We ran GGA-PBEsol on ordered In0.2Al0.8P in R3m (+1% uniaxial strain along [0001]) and found that its electron effective mass is 0.33 electron masses.